DFT results

Co2Ni2Cu3 (Imm2), -1% uniaxial strain along [001] by MACE-MPA-0 (machine-learned potential) => volume per atom 11.3 Å^3/atom
tin(IV) sulfide, 2D slab, biaxially strained in plane by +2% by SCAN => CBM depth below vacuum 5.29 eV
Cs8AgAuBr6 (Immm) by PET-OMAD-S (machine-learned potential) => volume per atom 46.8 Å^3/atom
W₂Fe₆SiGe₃ (I4mm) by r2SCAN meta-GGA => cell parameter a 3.928 Å, length of lattice vector c 18.25 Å, theoretical density 11.19 g/cm^3, mean distance to the closest neighbouring atom 2.430 Å, shortest Ge–neighbor distance in the first coordination shell 2.372 Å, distance from germanium to the furthest atom in its first coordination sphere 2.461 Å
Sr₂RhH₅ (I4mm) by RPA@r2SCAN => ΔE_f -0.59 eV per atom
Pb₂Cd₆Se₄Te₃S (Fmm2) by r2SCAN meta-GGA => directional harmonic mean hole mass ⟨1/m_h*⟩⁻¹ 1.418 m0
Fe₃Co₂Al₃ (R3m) by EAM (force field) => Hill-averaged shear modulus G_H 58.17 GPa, Hill-averaged Young's modulus 152.3 GPa, elastic constant C11 232.5 GPa, elastic constant C12 96.49 GPa, elastic constant C13 75.03 GPa, elastic constant C33 240.2 GPa
Ca3Cu3As2Sb (P-62m) by DFT (PBEsol) => volume per atom 19.2 Å^3/atom